Formula; Space group; System; Theory; Remark; Result
Rb2TlI3; Immm; -1.5% biaxial strain in the (001) plane; HISS+SOC; -; calculated band gap 3.7 eV
Co4Cu3Ti; I4/mmm, #139; -; DFT-PBEsol; -; cell volume per atom 11 Å3/atom
V3Mo5; Im-3m; -; DFT (LDA); -; "Poisson's ratio from the Hill-averaged bulk and shear moduli 0.329; polycrystalline longitudinal elastic wave velocity vl 6.551 km/s; transverse sound velocity vt of the polycrystalline aggregate 3.305 km/s; Debye temperature from elastic constants 457.5 K"
CdF6KSc; P312, #149; -; DFT (r2SCAN); without LO-TO splitting; top zone-centre optical mode 481 cm⁻¹
Cl2F2Mn; P2/c, #13; at a pressure of 4.5 GPa; PBEsol+SOC; -; "maximum local spin moment 2.628 Bohr magnetons; largest absolute orbital contribution to an atom's magnetic moment 0.016 Bohr magnetons"
CaMgN2Rh2; Fmmm, #69; -; DFT (r2SCAN); -; formation energy -0.5 eV per atom
Ta3WCo2; Fmm2; +1.5% biaxial strain in the (001) plane; DFT (r2SCAN); -; cell volume per atom 15 Å3/atom
AlBAs2; R3m; -2% biaxial strain in the (0001) plane; DFT (LDA); doubtful: the gap is so narrow that the bands may be crossed or inverted; calculated band gap 0.1 eV
CrO3Y; R-3c, #167; -; DFT-PBEsol; not the ground state; cell volume per atom 11 Å3/atom
ClIrTe; P3m1, #156; -; r2SCAN+D3(BJ); -; formation energy -0.5 eV per atom
Al2TaW; Pm, #6; -; DFT (r2SCAN); -; "density of states within about 0.2 eV of the Fermi energy 0.368 states/eV per atom; Fermi velocity averaged over the Fermi surface 5.566 10⁵ m/s; polycrystalline shear modulus in the Voigt-Reuss-Hill approximation 85.48 GPa; polycrystalline Young's modulus (Hill) 222.1 GPa; polarization-averaged intraband plasma energy 4.663 eV; directionally averaged resistivity–mean free path product 14.57 10⁻¹⁶ Ω m²"
InAlN2; Pmn21; -; DFT (r2SCAN); -; "lowest zone-centre optic mode frequency (negative when imaginary) 106.2 cm⁻¹; average κL at 300 K 65.94 W/m-K; average lattice thermal conductivity of the isotopically pure crystal at 300 K 66.34 W/m-K"